TS of the ligand exchange BBr₃(g) + SiH₂I₂(g) → BBr₂I(g) + SiH₂BrI(g), reaction path with spin multiplicity 1 by ωB97X-D3(BJ) -> abs(ν_imag) 104 cm⁻¹, Hirshfeld group charge Q of the atoms originating from the first reactant -0.14 e
gas-phase insertion transition state [SiCl(CH₃)₃···GeH₂]‡ leading to CH₃Si(CH₃)₂GeH₂Cl, reaction path with spin multiplicity 1 by ωB97X-D3(BJ) -> abs(ν_imag) 208 cm⁻¹, Hirshfeld group charge Q of the atoms originating from the first reactant 0.02 e
transition state of the gas-phase abstraction Rh(EtCp)(chd) + CH3 → Rh(cyclo[C(CHCH3)CHCHCHCH])(chd) + CH4, doublet path; chd: 1,3-cyclohexadiene by ωB97X-D3(BJ) -> abs(ν_imag) 1623 cm⁻¹, Hirshfeld group charge Q of the atoms originating from the first reactant 0.02 e, total spin population on the atoms of the first reactant 0.46
transition state of the gas-phase reaction Ru(C2H5)Cp(CO)2 + Si(NH2)4 → Ru(C2H5)(NH2)(CO)2 + Si(NH2)3(cyclo[CHCHCHCHCH]), singlet path, step 1 of 2; second reactant: a molecular model of an amino group; surface modeled: silicon nitride by ωB97X-D3(BJ) (remark: another of the model's groups binds in the highest saddle, which may lie too low) -> abs(ν_imag) 109 cm⁻¹, ruthenium–nitrogen interatomic distance for the additional bond joining the reactants 2.16 angstrom, Mayer bond index of the additional Ru–N bond joining the two reactants 0.46, Hirshfeld group charge Q of the atoms originating from the first reactant -0.01 e